Computed values

Cl adsorbed on clean Ag(100), coverage 9.0 nm⁻², cell area 1.33 nm²
functional: rev-vdW-DF2//r2SCAN+rVV10
remark: a rebuilt layer, which a real surface needn't reach; r2SCAN+rVV10 missed its lab check on level shifts
work function: 5.95 eV
ΔΦ relative to the unmodified surface: 1.42 eV

electron-attachment-induced dissociation of gaseous GeO into Ge⁻ and a neutral oxygen atom
functional: r2SCAN-D4//ωB97X-D3(BJ)
remark: not checked against measurements
thermodynamic threshold energy at 0 K: 5.32 eV

zinc-blende SiGe (F-43m), interstitial F next to interstitial O, an ordered alloy, charge -1, Cs symmetry
functional: r2SCAN
remark: the defect has a further local mode, which wasn't calculated
d(O–Si) at the defect (64-atom host supercell, 1 k-point): 1.629 Å
d(F–Si) at the defect (64-atom host supercell, 1 k-point): 1.779 Å
net spin magnetic moment: 0 μB

hydroxylated hexagonal La2O3(0001), with 10.0 OH per nm², etch step *La + *OH + HBr(g) → *La-Br + H2O(g) (HBr turning OH into H2O), cell area 1.20 nm²
functional: HSE06-D3(BJ)//r2SCAN+rVV10
remark: not checked against measurements; a better way to the gas may need less; a higher saddle may lie on the way; a lower path may exist; the saddle covers only a later part of the step; the saddle may be that of another motion; the surface has many forms, and lower ones may exist; the surface is metastable, as it has a lower form
Ea,overall (largest rise from any state to a later one, incl. desorption): 0.93 eV

O vacancy in the vicinity of the a-In3GaZn2O8/a-HfO2 interface, z = 2.9 Å into a-In3GaZn2O8 (z = 0 at interface 1), bonding neighbors: 2 Ga, 2 In, EF = 0 at the a-In3GaZn2O8 VBM, O2 molecules as chemical potential reference
functional: HSE06
remark: one site in one model; a charge may be bound only by the small cell; not checked against measurements
E_f (q = +1): 1.22 eV

splitting of SiH(CH3)2* into co-products SiHCH3* and CH3* on the (111) face of copper
functional: harmonic transition-state theory on RPBE//rev-vdW-DF2
base-10 logarithm of the forward reaction rate constant in s⁻¹ at 200 °C: -2.5
base-10 logarithm of the forward reaction rate constant in s⁻¹ at 300 °C: 0.2
base-10 logarithm of the forward reaction rate constant in s⁻¹ at 400 °C: 2.0
log10 of the reverse rate constant in s⁻¹ at 300 °C, per site at unit coverages: 8.8

interstitial O in a non-crystalline In-Ga-Zn mixed oxide (In:Ga:Zn = 3:2:1 by moles of metal), site with a peroxide configuration at q = 0, O–Ga and O–In bonds of 1.86 and 2.18 Å on one O and 2.16 and 2.17 Å on the other, respectively, EF at the CBM, referenced to ½O2
functional: HSE06
remark: a learned potential made the glass; not checked against measurements, and a related check on crystals missed; a single hole may be bound too weakly; one site in one model; includes a lasting rearrangement of the glass
E_f (q = -1): 0.41 eV

AlF on W(110)
functional: detailed balance with unit sticking on rev-vdW-DF2
remark: this method missed its lab check on binding energies
log10 of the desorption rate constant in s⁻¹ at 200 °C: -11.8
log10 of the desorption rate constant in s⁻¹ at 300 °C: -7.1
log10 of the desorption rate constant in s⁻¹ at 400 °C: -3.8

gaseous Al(iBu)2, name: diisobutylaluminium
functional: r2SCAN-D4//ωB97X-D3(BJ)
remark: not checked against measurements
ionisation energy (vertical): 6.64 eV
E(neutral) − E(anion) with both at the neutral equilibrium geometry: 0.50 eV
adiabatic electron affinity (AEA): 0.94 eV
anion vertical electron detachment energy (VEDE): 1.18 eV

α-Al2O3 (R-3c), Bi on Al's site, in its lowest form at each charge
functional: HSE06
remark: not checked against measurements
relaxation volume for q = +2, EF at the VBM: 13.5 Å3
relaxation volume (charge state +2, electron reservoir at the CBM): 30.0 Å3
slope of defect formation energy vs. (001) biaxial tensile strain, charge state +2, Fermi level at VBM: -197 meV/%
formation energy strain slope, uniaxial tension ∥ [100], q = +2, EF − E_VBM = 0: -69 meV/%

w-AlN, interstitial H atom (H_i), charge 0, spin 1/2, about C3v symmetry, nucleus: Al with 4 N at 1.89 to 1.92 Å and 1 H at 1.97 Å, 1.97 Å from the atom with the most spin, mean of 3 alike
functional: HSE06
remark: this charge is never the stable one; the isotropic part lacks core polarization
a_iso(²⁷Al): -12.9 MHz
axial part b of the aluminum-27 hyperfine interaction (A∥ = A_iso + 2b): 1.39 MHz

amorphous mixed oxide of indium, gallium and zinc in the atomic proportions 2:1:2, O atom (neighbours Ga at 1.81 Å (which has 4 O), In at 2.01 Å (4 O), Zn at 2.02 Å (4 O); 1.88 Å from the defect) at an O vacancy (charge +2; the missing O was bonded to 2 In, 1 Ga and 1 Zn; nearest metals Ga at 2.1 Å, Zn at 2.4 Å, In at 2.4 Å, In at 2.6 Å and Ga at 3.2 Å), broadening of 1 eV, energy axis shifted so the ZnO peak matches experiment
functional: r2SCAN with a full core hole
remark: such values missed their lab check; a learned potential made the glass
oxygen K-edge photoabsorption onset (defined by σ reaching 0.25 Mb): 531.56 eV
absorption-weighted mean photon energy ⟨E⟩ at the O K edge from 528 to 548 eV: 538.71 eV
energy of the 1st of 4 peaks in the oxygen K-edge X-ray absorption spectrum: 534.4 eV
E_peak (O K-edge XAS, 2nd of 4 peaks): 537.5 eV
O K-edge photoabsorption peak location (no. 3 of 4): 539.3 eV
energy of the 4th of 4 peaks in the oxygen K-edge X-ray absorption spectrum: 544.8 eV